Computed values

| Formula | Symmetry | System | Functional | Remark | Surface energy γ [J m⁻²] |
|---|---|---|---|---|---|
| Li2CaAg2P2 | R-3m | (10-11) surface, 3.6 Å film | r2SCAN | - | 1.09 |
| intermetallic FeCo5Pd2 (11-20) | #156 | thickness t = 6.4 Å | HSE06 | doubtful: it includes the strain energy of another functional's geometry | 1.39 |
| CdTe (cadmium telluride) | #62 | (001) facet, thickness t = 11.5 Å | PBEsol | - | 0.15 |
| TaNiGe | Pnma | (100) surface, 9.3 Å film | r2SCAN | - | 2.82 |
| intermetallic Ca2LaY (110) | #99 | thickness t = 10.5 Å | r2SCAN | - | 0.66 |
| intermetallic Pd2AgSn (110) | #225 | thickness t = 4.5 Å | r2SCAN | - | 0.97 |
| intermetallic Ti2Co2Cu (100) | #127 | thickness t = 10.0 Å | LDA | doubtful: it includes the strain energy of another functional's geometry | 2.82 |
| Ba4CaAg | P4/mmm | (110) surface, 11.6 Å film | WC | doubtful: it includes the strain energy of another functional's geometry | 0.54 |